First-principles data

Formula, Space group, Functional, Remark, K/μ, Speed of longitudinal sound waves [km s⁻¹], v_t [km s⁻¹], Average speed of sound [km s⁻¹], θ_Debye [K], Amorphous limit of the lattice thermal conductivity [W/(m K)]
TlSbTe₂, R3̄m, r2SCAN+rVV10, -, 1.64, 2.99, 1.73, 1.92, 178, 0.35
Mg₃Pd₄Ga₄, Immm, DFT (r2SCAN), "metallic, and in good metals electrons carry most of the heat", 4.58, 4.23, 1.74, 1.97, 229, 0.66
K₂HgCl₄·H₂O, Pbam, DFT (r2SCAN), -, 2.14, 2.95, 1.58, 1.77, 190, 0.44
Y2AlSn2, Immm, DFT (r2SCAN), "metallic, and in good metals electrons carry most of the heat", 1.90, 4.55, 2.53, 2.82, 286, 0.62
AgIO₄, I4₁/a, DFT (r2SCAN), -, 3.55, 3.52, 1.59, 1.80, 221, 0.64
Y₃ScPd₄, Pmmm, DFT (r2SCAN), "metallic, and in good metals electrons carry most of the heat", 2.84, 4.46, 2.18, 2.45, 266, 0.65
AlCrWO6, P-31c, r2SCAN+U, -, 1.68, 7.56, 4.36, 4.84, 670, 2.0
SrTeSe₂, Pmn2₁, r2SCAN+rVV10, -, 2.28, 3.04, 1.60, 1.79, 169, 0.35
LaNi₆Ge₄, P6̄m2, DFT (r2SCAN), "metallic, and in good metals electrons carry most of the heat", 2.73, 5.24, 2.60, 2.92, 360, 1.0
Sr₂HgF₆, Immm, DFT (r2SCAN), -, 3.18, 4.50, 2.12, 2.38, 284, 0.78
LaAuTe₂, Pbcm, r2SCAN+rVV10, -, 2.40, 3.03, 1.57, 1.75, 170, 0.36
MgSb₂Te₄, C2/m, r2SCAN+rVV10, -, 1.89, 3.25, 1.81, 2.01, 189, 0.38
Ca₂AgZn, Amm2, DFT (r2SCAN), "metallic, and in good metals electrons carry most of the heat", 2.39, 3.79, 1.96, 2.20, 219, 0.48
Na₄CoTeO₆, P2/c, r2SCAN+U, -, 1.56, 5.77, 3.39, 3.76, 494, 1.4
Mg₂Zn₂Ga, Immm, DFT (r2SCAN), "metallic, and in good metals electrons carry most of the heat", 1.98, 4.78, 2.62, 2.92, 333, 0.82
Ca₂Ir₃Si₅, C2/c, DFT (r2SCAN), "metallic, and in good metals electrons carry most of the heat", 1.92, 5.69, 3.15, 3.51, 410, 1.0
ZnIn₂S₄, R3m, r2SCAN+rVV10, -, 2.53, 4.25, 2.16, 2.42, 255, 0.59
MgNi3In2, Cmmm, DFT (r2SCAN), "metallic, and in good metals electrons carry most of the heat", 2.68, 4.75, 2.37, 2.66, 323, 0.88
Ti₃P, I4̄, DFT (r2SCAN), "metallic, and in good metals electrons carry most of the heat", 1.68, 7.62, 4.39, 4.88, 584, 1.5
B1 CaPo, -, r2SCAN+rVV10, -, 1.54, 3.38, 1.99, 2.21, 202, 0.39
NdMg2, Fd-3m, DFT (r2SCAN), "metallic, and in good metals electrons carry most of the heat", 1.93, 4.18, 2.31, 2.58, 255, 0.54
Ca₃Pd₂Al₉, Immm, DFT (r2SCAN), "metallic, and in good metals electrons carry most of the heat", 1.38, 6.37, 3.87, 4.28, 475, 1.1
Heusler TbAg₂In, -, DFT (r2SCAN), "metallic, and in good metals electrons carry most of the heat", 3.10, 3.58, 1.70, 1.91, 206, 0.51
MnAg₇, Fm3̄m, DFT (r2SCAN), "metallic, and in good metals electrons carry most of the heat", 3.38, 3.79, 1.75, 1.97, 227, 0.61
La5Sc4, I4/mmm, DFT (r2SCAN), "metallic, and in good metals electrons carry most of the heat", 1.69, 3.36, 1.93, 2.15, 201, 0.40
La3Mg4, I4/mmm, DFT (r2SCAN), "metallic, and in good metals electrons carry most of the heat", 1.55, 3.76, 2.22, 2.46, 237, 0.48
AuCrS₄, P2/m, DFT (r2SCAN), -, 1.37, 4.42, 2.69, 2.97, 328, 0.75
Mg6GaSn2, Immm, DFT (r2SCAN), "metallic, and in good metals electrons carry most of the heat", 1.51, 5.03, 2.99, 3.31, 338, 0.72
Sc₄PSe₃, Cmmm, DFT (r2SCAN), "metallic, and in good metals electrons carry most of the heat", 1.62, 5.91, 3.44, 3.81, 418, 0.96
La₂PdAgAs₂O₂, P4̄m2, DFT (r2SCAN), "metallic, and in good metals electrons carry most of the heat", 2.33, 4.24, 2.22, 2.48, 276, 0.68
Zr₂NiPd, Amm2, DFT (r2SCAN), "metallic, and in good metals electrons carry most of the heat", 3.83, 4.97, 2.19, 2.47, 281, 0.76
Y₂MnGa₈, P4/mmm, DFT (r2SCAN), "metallic, and in good metals electrons carry most of the heat", 1.55, 4.60, 2.71, 3.00, 338, 0.80